Calculated properties

Q: What does B3LYP-D4/C-PCM with no outer waters give for the monocation [Co(H₃SiO₄)(OH)(H₂O)₄]⁺ in water solution (octahedral, singlet, ligand bound by 1 O, protonated at O ×3; ligand, in any protonation state: silicate)?
A: The bond length from Co to the ligand's O is 1.870 Å, the bond length from Co to hydroxide is 1.857 Å, the shortest bond length from Co to water is 1.934 Å and the longest bond length from Co to water is 1.983 Å.